PBEsol ΔSCF on r2SCAN+rVV10 geometries gives an O atom (bonded to H and C, and to La of the surface; donating an H bond to O) of intact adsorbed acetylacetone (enol) on hydroxyl-terminated hexagonal La2O3(0001) with a surface OH density of 10.0 nm⁻² (θ = 0.83 nm⁻²) (remark: its lab check passed, but had no case like this; one of several forms of this termination; the surface is metastable, as it has a lower form; the substrate's O line converged slowly; at best metastable, as a reacted form is lower; a bond of the surface opens; a little less sure, as it converged slowly) a core-level O 1s binding-energy shift (relative to the substrate's own line) of 3.31 eV.